Simulation summary

compound; case; functional; remark; ¹⁷O C_Q [MHz]
a-InGaZnO4 (cooling rate 3 K/ps); O atom (bonded to 1 In and 1 Ga at 1.78 to 2.04 Å), quenched, defect-free, sample ID 8; LAK on r2SCAN geometries; "such values missed their lab check; a learned potential made the glass"; -3.95